Calculated properties

- Mg₉ScLu₂ (P3̄m1, #164): RPBE density of electronic states g(E) within roughly 0.4 eV on either side of the Fermi level 0.795 states/eV per atom, isotropic shear modulus μ (Hill approximation) 15.26 GPa, E_Hill 40.70 GPa, elastic constant C11 81.53 GPa, elastic constant C12 27.22 GPa, elastic constant C13 14.17 GPa
- Ta5Nb5Si6 (I-4), +2.4% biaxial strain in the (001) plane: AM05 density of electronic states g(E) within roughly 0.4 eV on either side of the Fermi level 0.420 states/eV per atom
- VHfO₄ (Pmc2₁, #26), +1% strain applied along the [001] axis: DFT (PBEsol) density of electronic states g(E) within roughly 0.4 eV on either side of the Fermi level 0.238 states/eV per atom, degree of spin polarisation around EF 69.28 %, largest local magnetic moment (spin contribution) 0.699 μ_B
- ZrNbSi₂O₈ (I4̄, #82): r2SCAN+rVV10 (remark: doubtful) density of electronic states g(E) within roughly 0.4 eV on either side of the Fermi level 0.235 states/eV per atom
- Nb₅MoCN₅ (P3m1, #156), under an applied pressure of 8 GPa: TPSS density of electronic states g(E) within roughly 0.4 eV on either side of the Fermi level 0.478 states/eV per atom
- Co₈NbTa₂Ti (R3m, #160), -0.8% strain applied along the [0001] axis: r2SCAN+rVV10 density of electronic states g(E) within roughly 0.4 eV on either side of the Fermi level 1.086 states/eV per atom, degree of spin polarisation around EF 1.47 %, largest local magnetic moment (spin contribution) 1.459 μ_B
- Al₆N₅P (P3m1, #156), -2% (0001) biaxial strain: DFT (PBEsol) density of electronic states g(E) within roughly 0.4 eV on either side of the Fermi level 0.120 states/eV per atom, half-trace of the in-plane stress tensor (compression negative) -5.076 GPa
- TiCo6Ge6 (P6/mmm): DFT (PBEsol) density of electronic states g(E) within roughly 0.4 eV on either side of the Fermi level 0.790 states/eV per atom
- ordered Mn₂In₀.₅Al₀.₅B₂ (Cmmm, #65), in the ferromagnetic phase: WC density of electronic states g(E) within roughly 0.4 eV on either side of the Fermi level 0.682 states/eV per atom, degree of spin polarisation around EF 5.53 %, largest local magnetic moment (spin contribution) 0.211 μ_B
- ordered ReS₀.₇₅Se₀.₇₅Te₀.₅ (Pm, #6): PBE+D3(BJ) density of electronic states g(E) within roughly 0.4 eV on either side of the Fermi level 0.300 states/eV per atom
- Al₃B₅As₈ (Pm, #6), under an applied pressure of 6 GPa: PBE+D3(BJ) density of electronic states g(E) within roughly 0.4 eV on either side of the Fermi level 0.220 states/eV per atom
- Ni₂PtFe₉ (P4/mmm, #123): DFT (PBE) density of electronic states g(E) within roughly 0.4 eV on either side of the Fermi level 0.908 states/eV per atom, degree of spin polarisation around EF -51.59 %, largest local magnetic moment (spin contribution) 2.770 μ_B
- Ni₃PtSi₄ (Pm, #6), (001) in-plane biaxial strain of -2.4%, no out-of-plane cell relaxation: PW91 (remark: doubtful: the average over energy may be far from the value at the Fermi level itself, and can even change the other way) density of electronic states g(E) within roughly 0.4 eV on either side of the Fermi level 0.268 states/eV per atom
- ordered Ta₅Ge₁.₅Si₁.₅ (Fmm2, #42), +2% strain applied along the [100] axis: WC density of electronic states g(E) within roughly 0.4 eV on either side of the Fermi level 0.380 states/eV per atom
- CdNiS2 (Fd-3m): r2SCAN meta-GGA density of electronic states g(E) within roughly 0.4 eV on either side of the Fermi level 0.696 states/eV per atom, isotropic shear modulus μ (Hill approximation) 30.92 GPa, E_Hill 84.32 GPa, elastic constant C11 164.6 GPa, elastic constant C12 72.17 GPa, elastic constant C44 23.50 GPa
- Au3Bi2PS6 (P-3m1), on the lattice of Ag3Bi2PS6: DFT (PBEsol) (remark: doubtful) density of electronic states g(E) within roughly 0.4 eV on either side of the Fermi level 0.267 states/eV per atom
- PtMn₃N (P4̄m2, #115): DFT-LDA density of electronic states g(E) within roughly 0.4 eV on either side of the Fermi level 0.910 states/eV per atom, largest local magnetic moment (spin contribution) 2.675 μ_B
- Ga₂NP (Amm2, #38): DFT-LDA density of electronic states g(E) within roughly 0.4 eV on either side of the Fermi level 0.061 states/eV per atom
- AlCuSiSe₄ (Aem2, #39): DFT (PBE) density of electronic states g(E) within roughly 0.4 eV on either side of the Fermi level 0.201 states/eV per atom, E − E(I4̄ ordering) 102.7 meV atom⁻¹
- Mo₄Hf₈CN₃ (P3̄m1, #164): DFT (PBEsol) density of electronic states g(E) within roughly 0.4 eV on either side of the Fermi level 0.852 states/eV per atom
- Pd₅Pt₅Ba₂ (Cmmm, #65), -0.75% (001) biaxial strain: DFT (PBEsol) density of electronic states g(E) within roughly 0.4 eV on either side of the Fermi level 0.732 states/eV per atom, strain energy per atom 1.959 meV atom⁻¹, half-trace of the in-plane stress tensor (compression negative) -1.982 GPa
- BiBa₄As (Cmcm, #63), +1.5% (100) biaxial strain: DFT (PBE) density of electronic states g(E) within roughly 0.4 eV on either side of the Fermi level 0.612 states/eV per atom, strain energy per atom 3.112 meV atom⁻¹, half-trace of the in-plane stress tensor (compression negative) 0.828 GPa
- VTiHfN₃ (P3m1, #156): DFT (PBEsol) density of electronic states g(E) within roughly 0.4 eV on either side of the Fermi level 0.512 states/eV per atom
- Pt₃Zr₂S₂Se₈ (P3̄m1, #164), +3.6% strain applied along the [112̄0] axis: optB88-vdW density of electronic states g(E) within roughly 0.4 eV on either side of the Fermi level 0.196 states/eV per atom